Computed values

Crystal, Symmetry, Case, observed, Theory, Remark, Result
titania, P63/mmc, -, "TiO2 (anatase, I41/amd): smallest direct gap = 3.5 eV", rSCAN, -, theoretical lowest direct band-gap energy E_dir 3.892 eV
Zn3CuS4, P-43m, +1% uniaxial deformation along [111], -, GGA-PBEsol, -, electronic DOS in a window of about ±0.2 eV centered on the Fermi energy 0.570 states/eV per atom; strain energy 0.535 meV atom⁻¹; uniaxial stress σ (positive in tension) 0.962 GPa
CdZnTe2, R3m, -1% biaxial strain in the (0001) plane, -, bond-order (force field), without LO-TO splitting, ω_max(Γ) 228 cm-1
NbMo, C2/m, -, -, GGA-PBEsol, -, theoretical E_gap 0.00 eV